DFT results

formula	space group	system	method	remark	result
reaction Ti(cyclo[CCHCHCHCH])(Cp)* → Ti(Cp)* + cyclo[CCHCHCHCH]* on Si-terminated C49-TiSi2(021) (axes a < c < b)	-	-	harmonic transition-state theory on RPBE//rev-vdW-DF2	the surface itself rearranges	log10 of the forward rate constant in s⁻¹ (200 °C) 1.7; log10 of the forward rate constant in s⁻¹ (300 °C) 3.7; log10 of the forward rate constant in s⁻¹ (400 °C) 5.2; log10 of the backward rate constant in s⁻¹ (300 °C, per site at unit coverages) 6.4
amorphous In-Ga oxide (In:Ga = 1:2)	-	O atom (bonded to 1 In and 2 Ga at 1.83 to 2.09 Å), defect-free, quenched sample 1	r²SCAN	such values missed their lab check; a learned potential made the glass	quadrupole coupling C_Q of ¹⁷O 5.49 MHz; field-gradient asymmetry η 0.10
amorphous In-Ga-Zn oxide (In:Ga:Zn = 3:1:2)	-	In atom (bonded to 5 O at 2.02 to 2.31 Å), defect-free, quenched sample 3	LAK on r2SCAN geometries	such values missed their lab check, which had only other elements; a learned potential made the glass	quadrupole coupling C_Q of ¹¹⁵In -129 MHz
reaction Ru(cyclo[CH2CHCHCHCHCH])(CO)3* → Ru(CO)3* + cyclo[CH2CHCHCHCHCH]* on Ru/Si-terminated CsCl-type RuSi(110)	-	-	r2SCAN+rVV10//rev-vdW-DF2	the same calculation in rev-vdW-DF2 missed its lab check; only an estimate, as no saddle converged	activation barrier from the adsorbed reactant 0.48 eV
aqueous cleavage of the Si-O bond of Si(CH=CH2)(OH)2-OSiH3 (a cluster model of a low-k film or a silane's monolayer) by acid hydrolysis with H3O⁺	-	3 further explicit waters, etchant at 1 mol/L, an alternative to the lowest path found, direct path with no adduct	PBE0-D3(BJ)/SMD//B3LYP-D4	this method missed its lab check; probably too high, as the hydronium must stay beside the bond	Gibbs energy barrier at 25 °C (largest rise from the reactants or any minimum reached first) 101.0 kJ/mol
NiSi	Pnma	Cu migration by the vacancy mechanism, on Si's site, paired with a vacancy of Si, axes b < a < c	r²SCAN	not checked against measurements; activation energies built on it missed their lab check	migration barrier (along [010]) 1.05 eV; upper bound on the migration barrier (in all three dimensions) 1.50 eV; top of the highest hop in which the guest moves (above the lowest guest-vacancy pair) 0.55 eV
indium zinc oxide (amorphous, 1 In per 1 Zn)	-	O atom (bonded to 4 Zn at 1.89 to 2.00 Å), defect-free, quenched sample 1	r2SCAN with semicore states	such values missed their lab check; a learned potential made the glass	quadrupole coupling C_Q of ¹⁷O 0.94 MHz
amorphous Al2O3 with 7.2 OH/nm²	-	reaction Mo(CO)6 → Mo(CO)5* + CO at a full inhibitor layer of butylamine (bound by BuNH2 + OH* → C4H10N* + H2O; 3.6 per nm²), 1.11 nm² cell	rev-vdW-DF2//r2SCAN+rVV10	not checked against measurements; one patch of a glass that a learned potential made; the slab has a lower form	reaction energy (from the separated reactants to the adsorbed products) 0.93 eV
defect complex V_O + 2 F near the heterointerface of an amorphous Al2O3 film on amorphous InGaZn4O7	-	1.9 Å into the amorphous Al2O3 from interface 1	HISS	one site in one model; the same calculation in HSE06 missed its lab check	transition level above valence band of amorphous InGaZn4O7 (+1/0) 1.06 eV
single adatom of Ir at a step of type A (square microfacet) on Cu(111)	-	-	transition-state theory on PBEsol with r2SCAN+rVV10's prefactor	the same calculation in r2SCAN+rVV10 missed its lab check on barriers; the adatom is metastable, as it's lower once it enters or rearranges the surface	rate per path of hopping on the terrace (25 °C) 6.3e+09 s⁻¹; rate per path of hopping on the terrace (100 °C) 2e+10 s⁻¹; rate per path of hopping on the terrace (250 °C) 7.5e+10 s⁻¹
4H-SiC(0001):H (one H on every first-layer Si)	-	surface Si atom (bonded to 3 C, and to O of the adsorbate; level with the adsorbate-free surface's top heavy atom) beside reacted N2O (split into N2 (with no bond to the surface) and OH (with H from the slab, on Si)), coverage 1.02 per nm²	HSE06 ΔSCF on r2SCAN+rVV10 geometries	other products may be lower	core-level Si 2p3/2 binding energy (from the vacuum level of the adsorbate-free surface, calibrated to one measured line) 106.00 eV; core-level Si 2p3/2 binding-energy shift (relative to the substrate's own line) 0.36 eV
Ir(111), with a quarter layer of O in fcc hollows (2×2)	-	surface Ir atom (bonded to 9 Ir, and to Cl of the adsorbate; 1.2 Å below the adsorbate-free surface's top heavy atom; one of 2 alike) beside reacted SiHCl3 (split into Cl2Si (on Ir and O), H (on O) and Cl (on Ir)), coverage 0.98 per nm²	r2SCAN on r2SCAN+rVV10 geometries	other products may be lower	Bader charge of Ir (ground state) 0.11 e; Bader charge of Ir (with the core hole, counting its charge) -0.06 e; range of the initial-state Ir 4f7/2 shifts over the like atoms (highest less lowest) 0.18 eV
Ru	-	migration of the Co_Ru–V_Ru pair, path: the lowest for long-range travel	GGA-PBEsol	a rival form or path lies close; this method missed its lab check	migration volume (positive if pressure raises the barrier) 1.8 Å³; slope of the migration barrier with tensile biaxial strain in the (001) plane -79 meV/%; slope of the migration barrier with tensile strain under uniaxial stress along [100] (minimum over orientations) -53 meV/%; slope of the migration barrier with tensile strain under uniaxial stress along [100] (maximum over orientations) 13 meV/%
gaseous TeCl4	-	name: tellurium tetrachloride	PBE0-D3(BJ)//ωB97X-D3(BJ)	this method's mean absolute error is over its lab check's limit	adiabatic electron affinity 3.36 eV
β-Si3N4(0001) with surface densities of 6.0 nm⁻² for OH and 6.0 nm⁻² for NH	-	ordered monolayer of the silanetriol C4H12O3Si (O-H* + R-Si(OH)3 → O-Si(OH)2R* + H2O, R = butyl), 4 molecules per nm², 2 per cell	optB88-vdW on rev-vdW-DF2 geometries	not checked against measurements; the silanes aren't cross-linked	reaction energy per molecule (from the uncoated surface and the gas, negative if favourable) -0.97 eV
the gas-phase dissociative electron attachment e⁻ + TaF5(CO) → TaF5⁻ + CO	-	-	PBE0-D3(BJ)//ωB97X-D3(BJ)	not checked against measurements	thermochemical threshold energy at 0 K -0.72 eV